## Ni(EtCp)2 adsorbed on Ni/Si-terminated NiSi(111) precovered with 7.8 Ni per nm², 1.54 nm² cell
optB88-vdW//rev-vdW-DF2 results
remark: the same calculation in rev-vdW-DF2 missed its lab check on clean surfaces; an adsorbate's ring lies on the surface, and has nearly left its metal
adsorption energy E$_{ads}$ (negative = bound): -2.70 eV

## Mo$_3$Al (space group Pm-3n), free-standing 1.18 nm thick (100) film, 9 atomic layers, both faces Al/Mo-terminated, 300 K, current along the less conductive in-plane <100> axis
PBEsol + non-self-consistent spin-orbit coupling on rescaled r²SCAN geometries results
remark: not checked against measurements
ballistic conductance per unit width: 8.45 G₀/nm
Sharvin conductance per unit area: 0.560 ×10¹⁵ S/m²
area-normalized ballistic conductance relative to bulk: 1.01
conductivity relative to bulk at the same constant relaxation time: 0.667